Calculated properties

Task: estimate the DFT-PBEsol result for Ge2Mg (space group P6/mmm).
Answer: formation energy 0.0 eV per atom

Task: estimate the DFT-PBEsol result for MoMn3Se4 (space group P-43m) (remark: doubtful).
Answer: formation energy -0.3 eV per atom